We ran r2SCAN-D4/SMD//B3LYP-D4 on the aqueous reaction of [B(OH)<sub>3</sub>-F]⁻ with OH⁻ that breaks the B–F bond (extra explicit H2O: 3, etchant: 1 mol/L, mechanism: dissociative) (remark: this method missed its lab check; continuum solvation is poor at so high a charge) and found that its Gibbs free energy barrier at 25 °C (largest rise from the reactants or any preceding minimum) is 49.9 kJ/mol and its log10 of the Eyring rate constant per bond (s⁻¹) at 25 °C and 1 M etchant is 4.1. When NaTl (space group Fd-3m) (r2SCAN structure) is calculated with LAK + Boltzmann transport with a constant relaxation time (remark: the same calculation in r2SCAN missed its lab check on Hall coefficients for a constant mean free path; the lattice has imaginary phonons at 295 K in one or more functionals), the 295 K ordinary Hall coeff. (low field, − for electrons, + for holes) is -2.25 ×10⁻¹⁰ m³/C. When a vacancy of O next to interstitial H in wurtzite ZnO (space group P63mc) (net spin 0 μB at charge +3 and 1 μB at charge +2, in a metastable form at charge +3) is calculated with HSE06 + one-dimensional multiphonon theory (remark: one charge is never the lowest (negative U); the pair isn't bound at some charges; one vibration describes it poorly; from an extrapolated curve; near or past the s-wave limit, so it only shows fast capture; such values missed their lab check badly, and real capture can be far faster), the σ<sub>n</sub> (direct multiphonon, 300 K, q = +3) is 1.7e-11 cm², the σ<sub>n</sub> (direct multiphonon, 150 K, q = +3) is 3.7e-11 cm², the σ<sub>n</sub> (direct multiphonon, 450 K, q = +3) is 1e-11 cm², the electron capture coefficient C<sub>n</sub> at 300 K by direct multiphonon capture, initial charge state +3 is 0.00039 cm³/s and the apparent activation energy for thermally activated electron capture, from σ<sub>n</sub>(T) near 300 K, capture at charge +3 is -0.03 eV. When a molybdenum interstitial defect in AlAs (chemical potentials referenced to the elemental phases) is calculated with r2SCAN with HSE06 band edges (remark: a lower state may be missing; not checked against measurements), the formation energy for E<sub>F</sub> in the middle of the band gap is 3.00 eV and the favoured charge state with the Fermi energy at the middle of the band gap is 0.00 e. When monolayer WSe2 on a polar monolayer of α-In2Se3-type In2S3 (2×2 on √3×√3 cells, rotated by 30°, the polar layer strained to fit, the polar layer's dipole towards WSe2, which lies on its fourfold side) is calculated with r2SCAN+rVV10 (remark: not checked against measurements), the valence band discontinuity (E<sub>v</sub> of WSe<sub>2</sub> minus E<sub>v</sub> of the polar layer) is 0.316 eV, the top of the WSe<sub>2</sub> valence band referred to the vacuum level under the polar layer is -7.020 eV, the conduction-band offset (CBO) of WSe<sub>2</sub> with respect to the polar layer is 0.285 eV and the conduction band edge E<sub>c</sub> of WSe<sub>2</sub> with respect to the vacuum level beneath the polar layer is -5.324 eV. We ran ωB97M-V without VV10//ωB97X-D3(BJ) on gaseous GeF4(PH3) (name: tetrafluoro(phosphine)germanium) and found that its electric dipole moment is 5.45 D. We ran PBEsol on rescaled r2SCAN geometries on an isolated 3.05 nm thick (110) slab of Ag (space group Fm-3m, no. 225) (21-atomic-layer-thick film) (remark: this method missed its lab check on elements' work functions) and found that its Φ is 4.27 eV. We ran r2SCAN+rVV10 on rev-vdW-DF2 geometries on an ordered monolayer of the carboxylic acid C13H10O2 (R-COOH → RCOO* + ½ H2, R = biphenyl-4-yl) on bare Ru(0001) (4.54 molecules per nm², 2 per cell) (remark: this kind of calculation missed its lab check; such changes were mostly too negative) and found that its ΔWF upon coating is -2.03 eV.